DFT results

Compound & Symmetry & System & Theory & Remark & Atomic volume [Å^3/atom] \\
\hline
IrRhScSi2 & I-4m2 & - & r2SCAN & - & 16 \\
Al2N5Sc2Y & R3m & biaxial ε∥ = -1.5%, (0001) plane & HSE06 & - & 10 \\
Mg3S2SnTe2 & P3m1 & at p = 6 GPa & PBEsol & - & 26 \\
LaPd4Rh2 & I4/mmm & - & r2SCAN+SOC & - & 17 \\
Al4CuTi & Cmmm & - & r2SCAN & - & 18 \\
FeLaO6Sr2 & Fm-3m & - & HSE06 & not the ground state & 14 \\
β-niobium subnitride & P-31m & - & PBEsol & - & 13 \\
AgSbSn & F-43m & under uniaxial strain of +1.5% in the [001] direction & r2SCAN & - & 26 \\